Calculated properties

## rhombohedral Tl4BaTe3 in No. 166
r2SCAN+rVV10 results
cell volume per atom: 37 A^3/atom

## trigonal SiNF in No. 156
r2SCAN+rVV10 results
cell volume per atom: 11 A^3/atom

## trigonal Rh3CdInPb in No. 156
r²SCAN results
cell volume per atom: 17 A^3/atom

## Ca2Lu2O5 in Cmcm
r²SCAN results
cell volume per atom: 14 A^3/atom

## KPbF3 in R3c
r²SCAN results
cell volume per atom: 19 A^3/atom

## hexagonal Hf3Nb2Ga4 in No. 193
r²SCAN results
cell volume per atom: 18 A^3/atom

## TiNb3C2 in Pm
r2SCAN+rVV10 results
cell volume per atom: 14 A^3/atom

## Ba2EuMg3Ag3 in Amm2
GGA-PBE results
cell volume per atom: 30 A^3/atom